Computed values

crystal  case  method  remark  result
gas-phase dissociative ionization e⁻ + GeMe2Br2 → GeMe2Br + Br⁺ + 2 e⁻  -  ωB97M-V//ωB97X-D3(BJ)  not checked against measurements  thermochemical threshold Eth(0 K) 15.27 eV
wurtzite Ga0.75Sc0.25N alloyed with Y at 2.08% of the cation sites  σ = 0, single SQS configuration, Ga35Sc12YN48  HSE06  this method missed its lab check  calculated electronic band gap (counting any defect levels) 3.59 eV
Sn-substituted Hf0.5Zr0.5O2 with the tetragonal P42/nmc structure and an Sn cation fraction of 6.25%  Hf15Zr15Sn2O64 SQS supercell, one configuration, matched to the polar phase's (001) plane at -2% biaxial strain, own lowest-energy orientation  PBEsol  not checked against measurements; the tetragonal cell is distorted, and is tetragonal only on average  shortest pseudocubic lattice parameter 4.932 Å; intermediate edge length of the pseudocubic cell 5.143 Å; longest cell edge in the pseudocubic setting 5.246 Å
amorphous In-Ga-Zn-O (In:Ga:Zn = 2:2:1)  In atom (bonded to 6 O; 2.46 Å from the defect) at interstitial H (charge +1; as a hydroxyl; nearest metals Ga at 2.4 Å, In at 2.5 Å, Ga at 2.5 Å, Zn at 2.6 Å and Ga at 2.9 Å)  LAK on r2SCAN geometries  such values missed their lab check, which had only other elements; a learned potential made the glass  quadrupole coupling constant C_Q of ¹¹⁵In -193 MHz